Simulation summary

formula, space group, case, method, result, experiment
Cs5S2Cl, Pna21, -, r2SCAN+rVV10, volume 39.6 Å³/atom, -
chalcopyrite ZnSiAs2, -, -, r2SCAN+rVV10, magnetic moment 0.00 μB/atom, -
Cd4Pt2K, P4/mmm, -, r²SCAN, volume 25.0 Å³/atom, -
MgBe(BH4)4, P-4, -, r²SCAN, formation energy -0.14 eV/atom, -
double perovskite NbScCa2O6, -, -, HSE, theoretical band gap 4.91 eV, -
Li2CaTa2O7, Cmcm, -, r²SCAN, magnetic moment 0.00 μB/atom, -
Lu3K2CsO6, C2/m, -, HSE, volume 16.3 Å³/atom, -
TiGdNaO4, Pnma, -, r2SCAN+U, volume 14.6 Å³/atom, -
Ta3VC4, Pm-3m, no spin, r²SCAN, formation energy -0.62 eV/atom, -
tetragonal Ti2BiKO6, P4mm, -, r²SCAN, electronic permittivity by r2SCAN 6.58, -
TaCsSe5, C2221, no spin, r2SCAN+rVV10, formation energy -0.70 eV/atom, -
ordered Zr0.5Ti0.5O2, P2/c, -, GGA-PBE, formation energy -3.21 eV/atom, "ZrTiO4 (Pbcn): formation enthalpy -2024.1 kJ/mol, or -3.4964 eV/atom (298 K)"
GaZn2SbN4, Pmn21, -, r2SCAN+D4, volume 12.3 Å³/atom, -
CdCsBrCl2, P4/mmm, -, HSE, theoretical band gap 2.61 eV, -
HP-Bi2O3, P31c, -, r2SCAN+D4, formation energy -1.30 eV/atom, "Bi2O3 (monoclinic, P21/c): formation enthalpy -574 kJ/mol (298 K)"
ScK2RbF6, Fm-3m, -, r²SCAN, centre of the filled Rb p states -6.15 eV; height of the F p band's lower edge above the Rb p band's upper edge 3.23 eV, -
RhFeO3, R-3, -, r2SCAN+U, density 6.57 g/cm³; energy above competing phases 45 meV/atom, -
NaBSe3, Cc, no spin, r2SCAN+rVV10, density 4.00 g/cm³; cohesive energy 3.62 eV/atom, -
BeMgLaH7, P212121, -, r²SCAN, magnetic moment 0.00 μB/atom, -
CuLiTe, F-43m, -, r²SCAN, volume 18.9 Å³/atom, -
Bi2CsF7, Fm-3m, -, r²SCAN, formation energy -2.38 eV/atom, -
Au5CsSe3, Pmma, -, GGA-PBE, density 7.14 g/cm³; energy above competing phases 26 meV/atom; cohesive energy 2.97 eV/atom, -
Ti3Li2Br8, P3m1, -, r²SCAN, formation energy -1.43 eV/atom, -
Ba3Ga2N4, Pnna, -, HSE, formation energy -0.56 eV/atom, -